Calculated properties

When intact adsorbed HfBr4 on bare Ru(0001) (coverage 0.99 per nm²) is calculated with r2SCAN on r2SCAN+rVV10 geometries, the work function after adsorption is 4.32 eV.
When intact adsorbed HfCl4 on bare Mo(110) (coverage 0.89 per nm²) is calculated with r2SCAN on r2SCAN+rVV10 geometries, the work function after adsorption is 4.25 eV.